{"formula": "bare, unpassivated amorphous InGaZnO4", "case": "surface Zn atom (bonded to 3 O, and to F of the adsorbate; 1.6 Å below the adsorbate-free surface's top heavy atom; one of 2 alike) beside reacted ClF3 (split into ClF2 (on In and O) and F (on Zn)), coverage 0.86 per nm²", "xc": "HSE06 ΔSCF on r2SCAN+rVV10 geometries", "remark": "its lab check passed, but had no case like this; one small patch, and a learned potential made the glass; its calibration, in a metal, may not carry over; other products may be lower", "binding energy Eb of the zinc 2p3/2 level with respect to the vacuum level of the surface without adsorbates (calibrated to one measured line) [eV]": 1027.55}